Relaxed structures from a DFT study of Au on Si's site at the perfect 60° dislocation in Si (Fd-3m)

They can include metastable forms and reference structures, such as a clean host or a free molecule. Learned potentials proposed many of the starting structures, and made any amorphous part.

The defect in the dipole's cell (AuSi575, charge +1), relaxed in r2SCAN:
576
Lattice="18.2425 -18.9558 -1.0481 21.6862 18.9558 0.6063 0 0 15.3992" pbc="T T T"
Si 17.627 -2.763 -0.058
Si 23.79 -0.436 -0.144
Si 25.923 0.396 -0.118
Si 19.814 -16.201 -0.004
Si 15.434 -15.431 0.028
Si 22.102 -15.402 0.013
Si 20.042 -6.729 0.05
Si 15.477 -3.598 0.005
Si 22.096 -3.576 -0.024
Si 24.303 -2.762 0.005
Si 15.622 -13.083 0.115
Si 22.27 -13.034 0.064
Si 17.832 -12.254 0.075
Si 24.545 -12.271 0.109
Si 17.883 -9.894 0.097
Si 24.592 -9.876 0.109
Si 20.095 -9.091 0.077
Si 13.497 -6.834 0.137
Si 26.842 -6.649 0.131
Si 15.639 -5.951 0.082
Si 22.254 -5.937 0.054
Si 11.297 -3.18 0.138
Si 13.535 -9.152 0.163
Si 26.849 -9.076 0.172
Si 29.095 -5.759 0.198
Si 29.097 -3.304 0.165
Si 11.334 -9.884 0.328
Si 10.892 -0.931 0.328
Si 31.534 -2.631 0.352
Si 32.211 -0.318 0.445
Si 9.126 -6.147 0.469
Si 38.788 -0.427 0.501
Si 34.486 0.4 0.505
Si 6.913 -6.794 0.587
Si 9.142 -3.86 0.579
Si 4.989 -2.745 0.747
Si 34.88 2.743 0.674
Si 30.751 3.835 0.869
Si 33.015 6.765 0.865
Si 5.432 -0.41 0.962
Si 7.708 0.311 1.034
Si 1.139 0.411 0.963
Si 30.799 6.119 0.989
Si 8.4 2.62 1.131
Si 28.6 9.853 1.117
Si 10.845 3.29 1.344
Si 10.842 5.743 1.299
Si 26.464 6.742 1.287
Si 13.088 9.059 1.32
Si 26.416 9.082 1.271
Si 24.303 13.064 1.338
Si 29.046 0.839 1.37
Si 17.68 5.91 1.439
Si 24.298 5.922 1.397
Si 13.096 6.633 1.365
Si 19.891 6.706 1.437
Si 19.839 9.07 1.402
Si 15.344 9.86 1.377
Si 22.05 9.875 1.374
Si 22.097 12.234 1.39
Si 15.39 12.256 1.372
Si 17.664 13.019 1.41
Si 24.458 15.416 1.41
Si 15.629 2.724 1.502
Si 28.643 3.094 1.476
Si 17.838 3.545 1.525
Si 24.433 3.575 1.533
Si 17.829 15.388 1.456
Si 20.115 16.185 1.468
Si 22.29 2.733 1.571
Si 13.976 -0.457 1.676
Si 20.525 -0.422 1.746
Si 16.116 0.387 1.67
Si 27.138 -0.337 1.844
Si 22.698 0.392 1.768
Si 16.491 -16.236 1.934
Si 18.736 -15.401 1.924
Si 18.752 -3.573 1.885
Si 14.377 -2.807 1.925
Si 20.936 -2.769 1.879
Si 18.92 -13.042 1.989
Si 21.161 -12.242 1.989
Si 21.214 -9.875 2.002
Si 16.793 -9.098 2.028
Si 23.452 -9.088 2.024
Si 16.735 -6.745 2.007
Si 23.413 -6.71 1.991
Si 18.919 -5.932 1.967
Si 25.647 -5.899 2.034
Si 12.364 -3.905 2.042
Si 25.531 -3.519 1.963
Si 27.772 -2.639 2.033
Si 14.574 -12.26 2.052
Si 14.609 -9.924 2.084
Si 27.974 -9.922 2.116
Si 30.23 -6.622 2.145
Si 12.435 -6.187 2.114
Si 32.519 -5.881 2.245
Si 10.236 -9.16 2.291
Si 32.64 -3.493 2.281
Si 34.986 -2.762 2.341
Si 31.216 0.682 2.319
Si 10.23 -6.86 2.356
Si 35.492 -0.429 2.425
Si 37.761 0.379 2.442
Si 5.866 -5.967 2.535
Si 8.125 -2.952 2.539
Si 5.938 -3.639 2.637
Si 33.951 3.618 2.646
Si 31.751 2.933 2.723
Si 10.846 -0.895 2.773
Si 34.056 5.946 2.757
Si 2.184 -0.398 2.888
Si 4.473 0.407 2.928
Si 8.566 -0.669 2.953
Si 4.948 2.744 2.986
Si 29.71 6.832 2.96
Si 29.697 9.134 3.02
Si 7.296 3.466 3.056
Si 7.418 5.856 3.091
Si 27.547 6.048 3.237
Si 9.708 6.598 3.2
Si 11.963 9.9 3.227
Si 25.32 9.908 3.194
Si 25.352 12.242 3.237
Si 12.155 2.625 3.326
Si 14.289 5.876 3.312
Si 23.196 6.725 3.322
Si 16.484 9.07 3.312
Si 23.141 9.078 3.291
Si 18.723 9.857 3.326
Si 18.774 12.226 3.332
Si 21.014 13.026 3.325
Si 14.405 3.494 3.394
Si 27.621 3.732 3.44
Si 21.011 5.913 3.369
Si 16.525 6.69 3.352
Si 21.188 15.387 3.382
Si 23.431 16.22 3.361
Si 12.691 0.306 3.504
Si 18.989 2.745 3.48
Si 25.546 2.784 3.465
Si 21.169 3.555 3.474
Si 17.218 -0.425 3.641
Si 19.38 0.398 3.643
Si 23.898 -0.404 3.72
Si 26.057 0.472 3.75
Si 19.807 -16.199 3.841
Si 22.102 -3.562 3.826
Si 17.634 -2.768 3.8
Si 15.467 -15.432 3.88
Si 22.093 -15.396 3.86
Si 22.266 -13.031 3.913
Si 17.839 -12.252 3.924
Si 17.887 -9.892 3.946
Si 20.099 -9.088 3.926
Si 20.046 -6.723 3.897
Si 15.641 -5.955 3.937
Si 22.259 -5.929 3.902
Si 15.488 -3.601 3.851
Si 11.223 -2.995 3.851
Si 24.317 -2.75 3.857
Si 15.63 -13.078 3.956
Si 24.541 -12.27 3.957
Si 24.589 -9.878 3.958
Si 13.545 -9.179 4.042
Si 26.847 -9.081 4.021
Si 13.512 -6.869 4.041
Si 26.837 -6.658 3.981
Si 29.089 -5.772 4.044
Si 29.079 -3.324 4.004
Si 11.339 -9.901 4.182
Si 31.509 -2.655 4.195
Si 32.094 -0.329 4.241
Si 9.138 -6.091 4.308
Si 34.422 0.401 4.331
Si 6.924 -6.748 4.432
Si 9.137 -3.793 4.404
Si 38.799 -0.432 4.355
Si 34.929 2.729 4.533
Si 5.013 -2.746 4.609
Si 30.8 3.785 4.725
Si 33.017 6.747 4.716
Si 5.53 -0.421 4.85
Si 1.127 0.414 4.808
Si 30.805 6.084 4.838
Si 7.876 0.291 4.97
Si 8.431 2.627 4.99
Si 28.6 9.9 4.966
Si 26.418 6.874 5.114
Si 26.394 9.18 5.115
Si 10.858 3.298 5.202
Si 10.848 5.748 5.154
Si 24.298 5.944 5.247
Si 13.1 6.635 5.217
Si 13.09 9.06 5.172
Si 15.346 9.858 5.228
Si 22.053 9.876 5.224
Si 22.099 12.237 5.241
Si 15.394 12.251 5.225
Si 24.31 13.058 5.188
Si 28.733 2.973 5.335
Si 17.679 5.909 5.293
Si 19.893 6.706 5.291
Si 19.84 9.071 5.254
Si 17.667 13.014 5.261
Si 17.835 15.38 5.307
Si 24.473 15.414 5.266
Si 20.116 16.182 5.316
Si 15.621 2.727 5.357
Si 22.299 2.751 5.413
Si 17.84 3.542 5.389
Si 24.441 3.59 5.369
Si 13.845 -0.498 5.5
Si 16.013 0.379 5.509
Si 20.543 -0.417 5.579
Si 22.703 0.407 5.585
Si 18.76 -3.572 5.739
Si 20.942 -2.763 5.731
Si 27.239 -0.331 5.72
Si 16.507 -16.237 5.792
Si 18.748 -15.404 5.782
Si 18.923 -13.043 5.841
Si 21.163 -12.242 5.842
Si 23.413 -6.708 5.842
Si 18.93 -5.93 5.819
Si 12.294 -3.731 5.806
Si 25.537 -3.515 5.813
Si 14.382 -2.806 5.763
Si 14.599 -12.271 5.906
Si 14.632 -9.945 5.942
Si 21.214 -9.874 5.854
Si 16.803 -9.093 5.879
Si 23.453 -9.088 5.875
Si 16.747 -6.739 5.858
Si 12.39 -6.055 5.93
Si 25.649 -5.896 5.885
Si 27.784 -2.648 5.88
Si 27.973 -9.92 5.966
Si 30.229 -6.619 5.995
Si 10.245 -9.134 6.127
Si 32.519 -5.88 6.094
Si 32.643 -3.492 6.126
Si 10.224 -6.832 6.194
Si 34.988 -2.764 6.186
Si 35.473 -0.428 6.249
Si 31.373 0.648 6.229
Si 37.754 0.38 6.282
Si 5.881 -5.945 6.392
Si 8.187 -2.944 6.412
Si 29.094 0.874 6.411
Si 5.982 -3.618 6.502
Si 34.018 3.629 6.502
Si 31.838 2.935 6.568
Si 34.08 5.955 6.606
Si 2.161 -0.399 6.721
Si 4.431 0.415 6.74
Si 4.941 2.747 6.827
Si 29.715 6.866 6.782
Si 8.769 -0.72 6.911
Si 7.293 3.478 6.897
Si 7.415 5.865 6.937
Si 29.706 9.164 6.855
Si 27.511 6.193 7.029
Si 9.706 6.602 7.049
Si 27.576 3.913 7.098
Si 23.145 9.088 7.146
Si 11.963 9.902 7.078
Si 25.32 9.934 7.066
Si 25.36 12.265 7.102
Si 12.155 2.596 7.185
Si 14.397 3.486 7.248
Si 14.286 5.871 7.165
Si 21.021 5.917 7.224
Si 16.521 6.688 7.204
Si 23.203 6.734 7.176
Si 16.483 9.068 7.164
Si 18.721 9.857 7.178
Si 18.772 12.225 7.185
Si 21.011 13.025 7.177
Si 21.181 15.385 7.232
Si 23.419 16.216 7.205
Si 19.02 2.751 7.339
Si 25.578 2.797 7.286
Si 21.212 3.56 7.339
Si 12.755 0.283 7.428
Si 17.224 -0.414 7.459
Si 23.826 -0.401 7.546
Si 19.402 0.402 7.476
Si 25.965 0.445 7.548
Si 17.631 -2.757 7.644
Si 19.813 -16.204 7.701
Si 15.488 -15.433 7.745
Si 22.101 -15.404 7.716
Si 15.481 -3.591 7.707
Si 22.107 -3.559 7.676
Si 24.316 -2.739 7.702
Si 15.638 -13.081 7.816
Si 22.269 -13.035 7.766
Si 24.544 -12.272 7.811
Si 17.843 -12.249 7.777
Si 17.89 -9.889 7.798
Si 24.592 -9.877 7.81
Si 20.101 -9.085 7.779
Si 13.504 -6.823 7.835
Si 20.049 -6.721 7.751
Si 26.842 -6.651 7.831
Si 15.646 -5.944 7.782
Si 22.261 -5.925 7.754
Si 11.3 -3.171 7.837
Si 13.548 -9.14 7.86
Si 26.849 -9.077 7.873
Si 29.095 -5.762 7.896
Si 29.096 -3.309 7.854
Si 11.348 -9.865 8.022
Si 31.537 -2.644 8.048
Si 10.892 -0.923 8.028
Si 32.229 -0.339 8.143
Si 9.131 -6.131 8.169
Si 38.787 -0.427 8.213
Si 34.502 0.391 8.209
Si 6.915 -6.763 8.287
Si 9.145 -3.847 8.279
Si 4.989 -2.745 8.448
Si 34.959 2.726 8.392
Si 30.832 3.865 8.5
Si 33.036 6.787 8.55
Si 5.43 -0.41 8.662
Si 7.706 0.311 8.733
Si 1.139 0.407 8.669
Si 30.823 6.149 8.663
Si 8.396 2.62 8.83
Si 28.599 9.891 8.812
Si 29.046 0.929 8.853
Si 28.684 3.19 8.958
Si 10.842 3.29 9.044
Si 10.841 5.743 8.999
Si 26.43 6.867 8.983
Si 13.088 9.06 9.022
Si 26.397 9.174 8.983
Si 24.304 13.064 9.046
Si 17.681 5.913 9.141
Si 24.31 5.945 9.102
Si 13.095 6.634 9.066
Si 19.893 6.71 9.14
Si 19.84 9.073 9.104
Si 15.345 9.86 9.08
Si 22.05 9.878 9.077
Si 22.097 12.237 9.092
Si 15.391 12.255 9.077
Si 17.665 13.018 9.114
Si 24.457 15.416 9.113
Si 15.629 2.728 9.205
Si 17.839 3.548 9.231
Si 24.539 3.601 9.233
Si 17.83 15.387 9.162
Si 20.116 16.185 9.171
Si 22.371 2.759 9.286
Si 13.977 -0.452 9.377
Si 20.554 -0.405 9.447
Si 16.116 0.391 9.373
Si 27.2 -0.286 9.49
Si 22.736 0.413 9.466
Si 18.747 -15.401 9.638
Si 18.762 -3.562 9.585
Si 14.381 -2.8 9.625
Si 20.949 -2.754 9.58
Si 16.506 -16.239 9.66
Si 18.925 -13.04 9.693
Si 14.584 -12.254 9.748
Si 21.165 -12.237 9.692
Si 21.218 -9.869 9.703
Si 16.798 -9.092 9.729
Si 23.457 -9.079 9.724
Si 16.741 -6.739 9.708
Si 23.422 -6.698 9.69
Si 18.926 -5.923 9.668
Si 25.657 -5.88 9.732
Si 12.368 -3.895 9.741
Si 25.55 -3.493 9.657
Si 27.792 -2.604 9.717
Si 14.614 -9.918 9.782
Si 27.974 -9.922 9.816
Si 30.228 -6.617 9.847
Si 12.444 -6.175 9.813
Si 10.252 -9.133 9.983
Si 32.517 -5.879 9.95
Si 32.635 -3.491 9.987
Si 34.981 -2.761 10.047
Si 31.166 0.707 9.952
Si 10.239 -6.838 10.055
Si 35.475 -0.427 10.145
Si 5.865 -5.962 10.242
Si 8.125 -2.949 10.241
Si 37.752 0.38 10.155
Si 5.938 -3.635 10.341
Si 31.788 2.932 10.344
Si 33.987 3.629 10.329
Si 34.064 5.955 10.443
Si 10.844 -0.894 10.474
Si 2.186 -0.4 10.594
Si 4.474 0.405 10.632
Si 29.735 6.898 10.623
Si 8.566 -0.668 10.655
Si 4.948 2.742 10.689
Si 29.713 9.187 10.708
Si 7.296 3.465 10.758
Si 7.418 5.856 10.792
Si 27.561 6.162 10.884
Si 9.708 6.598 10.9
Si 11.962 9.903 10.929
Si 25.317 9.923 10.927
Si 12.151 2.625 11.025
Si 27.81 3.883 10.962
Si 14.288 5.876 11.012
Si 23.197 6.727 11.025
Si 16.484 9.07 11.014
Si 23.141 9.081 10.995
Si 18.723 9.858 11.028
Si 18.774 12.226 11.036
Si 25.349 12.253 10.957
Si 21.014 13.026 11.029
Si 14.4 3.494 11.092
Si 21.014 5.915 11.071
Si 16.523 6.691 11.052
Si 21.189 15.387 11.085
Si 23.432 16.217 11.067
Si 12.689 0.306 11.204
Si 19.007 2.747 11.175
Si 25.724 2.845 11.192
Si 21.193 3.558 11.166
Si 17.225 -0.423 11.338
Si 19.39 0.4 11.338
Si 23.961 -0.365 11.414
Si 26.14 0.518 11.43
Si 22.123 -3.54 11.525
Si 17.635 -2.767 11.499
Si 19.814 -16.198 11.551
Si 15.446 -15.431 11.59
Si 22.098 -15.395 11.565
Si 22.269 -13.029 11.615
Si 17.836 -12.25 11.625
Si 17.888 -9.888 11.647
Si 20.102 -9.08 11.626
Si 20.055 -6.713 11.597
Si 15.639 -5.958 11.637
Si 22.27 -5.912 11.601
Si 15.488 -3.602 11.55
Si 11.221 -2.996 11.552
Si 24.343 -2.719 11.554
Si 15.623 -13.076 11.658
Si 24.543 -12.267 11.657
Si 24.592 -9.873 11.657
Si 13.537 -9.186 11.739
Si 26.848 -9.075 11.721
Si 13.509 -6.873 11.74
Si 26.839 -6.649 11.679
Si 29.087 -5.759 11.745
Si 29.08 -3.304 11.699
Si 11.327 -9.906 11.875
Si 31.493 -2.633 11.893
Si 31.999 -0.285 11.927
Si 9.137 -6.093 12.01
Si 34.362 0.414 12.033
Si 6.924 -6.753 12.136
Si 9.135 -3.795 12.106
Si 38.798 -0.433 12.06
Si 34.893 2.739 12.244
Si 5.014 -2.748 12.314
Si 30.748 3.793 12.255
Si 33.009 6.738 12.399
Si 1.127 0.416 12.511
Si 30.782 6.084 12.499
Si 5.533 -0.423 12.553
Si 7.878 0.29 12.672
Si 8.432 2.626 12.691
Si 28.604 9.894 12.669
Si 26.443 6.825 12.832
Si 26.409 9.146 12.83
Si 10.858 3.297 12.902
Si 10.848 5.747 12.853
Si 24.304 5.941 12.947
Si 13.099 6.636 12.917
Si 13.089 9.061 12.872
Si 15.345 9.859 12.93
Si 22.051 9.875 12.927
Si 22.1 12.235 12.944
Si 15.392 12.252 12.927
Si 24.31 13.059 12.904
Si 15.617 2.724 13.05
Au 28.637 2.893 12.998
Si 17.677 5.906 12.991
Si 19.89 6.704 12.991
Si 19.839 9.069 12.955
Si 17.665 13.014 12.963
Si 17.832 15.38 13.009
Si 24.474 15.414 12.975
Si 20.114 16.182 13.019
Si 22.333 2.751 13.097
Si 17.835 3.539 13.076
Si 24.489 3.59 13.053
Si 13.844 -0.504 13.198
Si 16.011 0.375 13.204
Si 20.556 -0.415 13.272
Si 22.723 0.406 13.275
Si 18.762 -3.572 13.436
Si 20.946 -2.763 13.428
Si 16.492 -16.233 13.495
Si 18.739 -15.401 13.483
Si 18.92 -13.041 13.541
Si 21.163 -12.238 13.541
Si 23.422 -6.696 13.541
Si 18.929 -5.93 13.517
Si 12.289 -3.741 13.505
Si 25.553 -3.486 13.515
Si 14.377 -2.814 13.462
Si 27.251 -0.273 13.457
Si 14.582 -12.273 13.604
Si 14.622 -9.948 13.642
Si 21.217 -9.869 13.553
Si 16.797 -9.096 13.578
Si 23.458 -9.08 13.573
Si 16.745 -6.741 13.557
Si 12.382 -6.068 13.63
Si 25.66 -5.878 13.584
Si 27.809 -2.61 13.591
Si 27.974 -9.917 13.665
Si 30.227 -6.613 13.694
Si 10.232 -9.159 13.829
Si 32.516 -5.869 13.791
Si 32.634 -3.476 13.823
Si 10.216 -6.852 13.894
Si 34.981 -2.756 13.884
Si 35.447 -0.418 13.94
Si 31.305 0.69 13.949
Si 37.739 0.384 13.977
Si 5.883 -5.956 14.098
Si 8.186 -2.949 14.115
Si 5.982 -3.626 14.205
Si 31.665 2.983 14.24
Si 33.905 3.646 14.176
Si 34.053 5.96 14.307
Si 2.165 -0.396 14.421
Si 4.435 0.417 14.44
Si 29.043 0.901 14.39
Si 4.948 2.748 14.529
Si 29.715 6.811 14.482
Si 8.769 -0.725 14.612
Si 7.297 3.48 14.597
Si 7.417 5.866 14.637
Si 29.695 9.121 14.552
Si 27.55 6.014 14.702
Si 9.708 6.604 14.749
Si 23.147 9.081 14.844
Si 11.963 9.906 14.777
Si 25.333 9.902 14.777
Si 25.367 12.242 14.808
Si 12.155 2.592 14.883
Si 14.397 3.483 14.944
Si 14.285 5.868 14.864
Si 21.019 5.911 14.92
Si 16.52 6.685 14.902
Si 23.202 6.727 14.875
Si 16.481 9.065 14.862
Si 18.719 9.855 14.877
Si 18.771 12.223 14.885
Si 21.009 13.023 14.877
Si 21.181 15.383 14.931
Si 23.418 16.221 14.906
Si 19.008 2.745 15.02
Si 25.482 2.728 15.019
Si 21.197 3.552 15.012
Si 27.54 3.694 14.971
Si 12.754 0.278 15.126
Si 17.221 -0.42 15.152
Si 19.399 0.397 15.166
